Computed values

| formula | space group | functional | remark | ΔE$_{mix}$ vs. Fm$\bar{3}$m Fr$_2$MnCl$_6$ and Fm$\bar{3}$m Fr$_2$MnI$_6$ [meV/atom] |
|---|---|---|---|---|
| Fr$_2$MnI$_5$Cl | I4mm, #107 | LAK | doubtful: it includes the strain energy of another functional's geometry | 7.901 |